Simulation summary

Compound	Symmetry	Functional	Volume [Å³/atom]
Mg2CdZnTe3Se	Pmm2	vdW-DF3-opt1	30.5